Computed values

At the LDA on r2SCAN+rVV10 geometries level, an isolated slab with 6 metal-atom layers built from bulk P42/nmc HfO<sub>2</sub> in the (101) orientation (hkl for a 3.6 × 3.6 × 5.2 Å cell, adsorbate-free, 2 Hf → Gd substitution + 1 O vacancy per 45 Å² cell, Gd in cation layer 2 (surface = 1)) (remark: not checked against measurements; the doped film is only metastable) shows a dopant formation energy with bixbyite Gd<sub>2</sub>O<sub>3</sub> as source and monoclinic HfO<sub>2</sub> as sink of -0.750 eV per Gd and a change in E<sub>vac</sub>(dopant side) − E<sub>vac</sub>(far side) due to doping of -1.11 eV.
At the PBEsol on r2SCAN+rVV10 geometries level, a free-standing (100) film of 6 cation layers cut from polar orthorhombic (Pca21) ZrO2 (polar axis c, 1×2 cell, bare, doped with 2 Gd for Zr and 1 O vacancy per 51 Å² cell, dopants in the second cation layer) (remark: not checked against measurements; the doped film is only metastable) shows a dopant formation energy with bixbyite Gd<sub>2</sub>O<sub>3</sub> as source and monoclinic ZrO<sub>2</sub> as sink of 0.414 eV per Gd and a change in E<sub>vac</sub>(dopant side) − E<sub>vac</sub>(far side) due to doping of -0.37 eV.
According to r2SCAN on r2SCAN+rVV10 geometries, an unsupported (-111) nanosheet comprising 6 cationic layers of m-Hf<sub>0.5</sub>Zr<sub>0.5</sub>O<sub>2</sub> (P21/c) (Hf and Zr in alternate planes, bare, doped with 2 Gd for Hf and 1 O vacancy per 44 Å² cell, dopants in the middle layers) (remark: not checked against measurements) has a dopant formation energy with bixbyite Gd<sub>2</sub>O<sub>3</sub> as source and monoclinic HfO<sub>2</sub> as sink of 0.753 eV per Gd and an abs. change in face-to-face E<sub>vac</sub> offset (doped vs. undoped) of 0.49 eV.